Simulation summary

With rev-vdW-DF2, we obtain for the CHOH adsorbate on the Mo(321) slab with a pre-existing adlayer of 2.4 Cp rings/nm² (A = 1.67 nm²) (remark: the layer has a lower arrangement that the search missed) a nearest-neighbour C_ads–Mo_surf distance of 2.14 angstrom, a nearest-neighbour O_ads–Mo_surf distance of 2.37 angstrom, an adsorbate C–H bond length of 1.13 angstrom, an adsorbate C–O bond length of 1.46 angstrom and an adsorbate O–H bond length of 1.00 angstrom.
With DFT-HSE06, we obtain for Tc_Al in α-alumina (charge +2, spin 1, about C1 symmetry, nucleus: O with 3 Al at 1.88 to 2.04 Å and 1 Tc at 1.93 Å, 1.93 Å from the atom with the most spin) an isotropic hyperfine interaction with the oxygen-17 nucleus of -3.79 MHz, an anisotropic ¹⁷O hyperfine coupling constant b (A∥ = a + 2b) of 5.44 MHz, a ¹⁷O quadrupolar coupling constant CQ of -3.02 MHz, an asymmetry of the EFG tensor of 0.73, a N↑ − N↓ in the atom's Voronoi cell of 0.125 electrons and a s-orbital spin population in the atom's PAW sphere of 0.001 electrons.
Calculations on intact adsorbed BCl3 on bare GaAs(110) surface (adsorbed at an areal density of 0.74/nm²) with r²SCAN on r²SCAN+rVV10 geometries yield a ΔE_vac (adsorbate-covered minus adsorbate-free surface) of 0.36 eV.
Calculations on PdSi (palladium monosilicide) [Pnma, orthorhombic] (MnP-type phase, lattice parameters b < a < c, shear deformation in the (001)[010] system with relaxation of the other stresses) with DFT-r2SCAN (remark: the structure may change to another form before the highest stress; past the first instability in r2SCAN) yield a stored elastic energy under 31.5% shear deformation of 193.7 meV per atom.
Calculations on a nearest-neighbor N_O–N_O pair in polar orthorhombic hafnium oxide [Pca2₁, orthorhombic] (charge +1, spin 1/2, on the O site with 3 Hf at a mean 2.10 Å and the O site with 3 Hf at a mean 2.10 Å, about C1 symmetry, nucleus: O with 4 Hf at 2.14 to 2.25 Å, 3.0 Å from the atom with the most spin) with r²SCAN on HSE06 geometries (remark: the electron may be partly the host's own) yield a ¹⁷O quadrupolar coupling constant CQ of -1.23 MHz and a N↑ − N↓ in the atom's Voronoi cell of 0.009 electrons.
With ωB97X-D3(BJ), we obtain for the gas-phase formation of Mo(SiCl₃)I₃ and HI from MoI₄ and SiHCl₃ by silylation a reaction entropy change ΔS at 298 K and a pressure of 1 bar of -16.0 J/(mol K) and a ZPE contribution to the enthalpy of reaction of -8.2 kJ mol⁻¹.
With r²SCAN on r²SCAN+rVV10 geometries, we obtain for a free-standing (001) film of 6 cation layers cut from polar orthorhombic (Pca21) Hf0.5Zr0.5O2 (polar axis c, Hf and Zr in alternate planes, bare, faces named by its polarization as cut) (remark: not checked against measurements; the film left that phase as it relaxed, and what it became depends on the search) an electron potential energy in vacuum outside the positive polar surface minus that outside the negative one of 0.00 eV.
Calculations on HCOOH* → CHOH* + O*, Ru(0001), 1.9 chd nm⁻² precoverage (1.59 nm² cell, chd: 1,3-cyclohexadiene) with rev-vdW-DF2 (remark: this method missed its lab check on clean surfaces' barriers; the clean surface's cell may differ in width) yield an ETS(covered) − ETS(clean), both relative to the gas phase of 0.14 eV.
Calculations on a 5-atom Zn cluster on CH₃-terminated Si(111), with one CH₃ per top-layer Si atom (no reaction with the surface) with r²SCAN+rVV10 (remark: this method missed its lab check) yield an energy of the heaped or upright form relative to the flat-lying form of -0.46 eV.
Calculations on a C atom (in a molecule with no bond to the surface; bonded to 3 H and O; one of 3 alike) of intact adsorbed SiPh(OMe)3 on (0001) face of beta-Si₃N₄ bearing 6.0 NH₂ and 6.0 NH species per square nanometre (adsorbed at an areal density of 0.67/nm²) with HSE06 ΔSCF on r²SCAN+rVV10 geometries (remark: its lab check passed, but had no case like this) yield a C 1s core-level binding energy (CLBE, from the surface's pre-adsorption vacuum level, aligned to one measured peak) of 291.30 eV.
Calculations on a nearest-neighbor Li_Al–S_N pair in wurtzite aluminum nitride [P6₃mc, hexagonal] (charge +2, spin 3/2, about C3v symmetry, nucleus: S with 3 Al at 2.27 Å and 1 Li at 2.30 Å, part of the defect, 2.98 Å from the atom with the most spin) with r²SCAN on HSE06 geometries (remark: the ground state is unsure; the isotropic part lacks core polarization) yield a ³³S hfcc a_iso of 27.7 MHz and a dipolar part T of the ³³S hyperfine tensor (A∥ = A_iso + 2T) of 2.94 MHz.
Calculations on a Zn atom (bonded to 4 O; 2.45 Å from the defect) at interstitial H (charge -1; as a hydroxyl; nearest metals Zn at 2.4 Å, Zn at 2.5 Å, Zn at 2.6 Å, Zn at 2.6 Å and Ga at 3.2 Å) in non-crystalline Ga-Zn oxide of metal composition Ga:Zn = 1:2 with HSE06 on r²SCAN geometries (remark: such values missed their lab check; a learned potential made the glass; metals trap two of the electrons, and in HSE06 such forms are almost never as stable as charge +1; includes a lasting rearrangement of the glass) yield a nuclear quadrupole coupling constant C_Q of ⁶⁷Zn of -25.7 MHz.
Calculations on the etch step (*O)3Si(NH2) + HCl(g) → (*O)3SiCl + NH3(g) (HCl replacing NH2) on α-cristobalite SiO2(101) with 4.9 NH2 per nm² (1.63 nm² cell) with transition-state theory on RPBE//r²SCAN+rVV10 (remark: r2SCAN+rVV10 missed its lab check on barriers; a higher saddle may lie on the way; a lower path may exist; the saddle covers only a later part of the step; the surface is metastable, as it has a lower form) yield a log10 of the forward rate per vacant site (s⁻¹) from the gas at a reactant partial pressure of 1 Torr and 25 °C of -16.4, a log10 of the forward rate per vacant site (s⁻¹) from the gas at a reactant partial pressure of 1 Torr and 250 °C of -8.2 and a log10 of the forward rate per vacant site (s⁻¹) from the gas at a reactant partial pressure of 1 Torr and 600 °C of -3.8.
Calculations on the band of the umbrella of SiH3 bonded to O (mixed with the antisymmetric deformation of SiH3 bonded to O; one mode per cell) at the reacting site after the step O-H* + SiH3(NiPr2) → O-SiH3* + HNiPr2 on amorphous InGaZnO₄ with 6.9 OH/nm² (simulation cell of 1.2 nm²) with rev-vdW-DF2 (remark: not checked against measurements; one small patch, and a learned potential made the glass; the product may have lower forms) yield an IIR per cell (E ⊥ surface) of 23 km/mol.
Calculations on the gas-phase reaction CF2C(OH)CHC(CF3)OH → CF2CCHC(CF3)O + H2O with CCSD(T)//PBE0-D3(BJ) (remark: the same calculation in ωB97M-V missed its lab check on main-group barriers) yield an activation enthalpy at 298 K (one step) of 191.3 kJ mol⁻¹.
Calculations on a near-interface interstitial H atom in the Al₂O₃-on-In₀.₅Ga₀.₅As(110) stack (0.1 Å into the amorphous Al2O3 from interface 2, the lower (110) face of In0.5Ga0.5As against Al2O3, bonded to 1 As at charge +1, bonded to 1 As at charge -1) with DFT-HSE06 (remark: one site in one model) yield a total spin magnetic moment (q = 0) of 1 μ_B, a nearest-neighbor distance of the H atom, to As, charge state 0 of 1.508 angstrom, an IAO charge of the H atom, charge state 0 of -0.01 e and a largest Hirshfeld atomic magnetic moment, on Ga, in charge state 0 of 0.30 μ_B.